First-principles data

| compound | symmetry | case | method | remark | result |
|---|---|---|---|---|---|
| Ga2S2Te | I41md | As substituting for Te, 12.5% As | DFT-PBEsol | - | total spin moment per cell 1 μ_B; maximum site-projected spin moment 0.785 μ_B |
| Rb2Hf2O5 | P4/mmm | neutral Rb vacancy (8-fold site), 36-atom cell | DFT-PBEsol | doubtful: the moment doesn't fit the electron count, so bands are partly filled on this k-mesh | total spin moment per cell 0.557 μ_B; maximum site-projected spin moment 0.034 μ_B |
| PbSnSSe | R3m | neutral Sn-on-Se antisite, 28-atom cell | DFT (LDA) | - | total spin moment per cell 0.000 μ_B; maximum site-projected spin moment 0.000 μ_B |
| GeSi5N8 | I-4, No. 82 | indium at the silicon position (In_Si) (site 2 of 2), 1 of 10 replaced | DFT-PBE | - | total spin moment per cell 1 μ_B; maximum site-projected spin moment 0.044 μ_B |
| MnS (manganese(II) sulfide) | R-3m, No. 166 | cadmium at the manganese position (Cd_Mn), 1 of 14 replaced | DFT-PBE | - | total spin moment per cell 5 μ_B; maximum site-projected spin moment 4.115 μ_B |
| Li5AgCl6 | P-3m1, No. 164 | selenium at the chlorine position (Se_Cl) (site 2 of 3), 1 of 24 replaced | DFT-PBE | - | total spin moment per cell 1.002 μ_B; maximum site-projected spin moment 0.298 μ_B |
| CaPbMo2O8 | I-4, No. 82 | neutral hydrogen interstitial (H_i), 24-site supercell | DFT-PBEsol | - | total spin moment per cell 1 μ_B; maximum site-projected spin moment 0.366 μ_B |
| SC16 aluminum arsenide | - | neutral vacancy on the arsenic sublattice (V_As), 32-site supercell | DFT-PBEsol | doubtful | total spin moment per cell 1 μ_B |
| InGaZnO4 | R3m | N substituting for O (next to 3 In and 1 Zn), 25% N | SCAN | - | total spin moment per cell 1 μ_B; maximum site-projected spin moment 0.681 μ_B |
| In3GaSe3S | P3m1 | As substituting for S, 1 in 4 | DFT (LDA) | doubtful | total spin moment per cell 0.470 μ_B; maximum site-projected spin moment 0.037 μ_B |
| Mg2C2O3S3 | C2, No. 5 | nitrogen at the oxygen position (N_O) (3-fold site), 1 of 9 replaced | DFT-PBE | - | total spin moment per cell 1 μ_B; maximum site-projected spin moment 0.231 μ_B |
| hexagonal graphite (carbon) | - | neutral carbon vacancy (V_C) (site 1 of 2), biaxial ε_∥ = +3% on (0001), 48 atoms/cell | SCC-DFTB+LJ (tight binding) | doubtful: the moment doesn't fit the electron count, so bands are partly filled on this k-mesh | total spin moment per cell 2.249 μ_B; maximum site-projected spin moment 0.643 μ_B |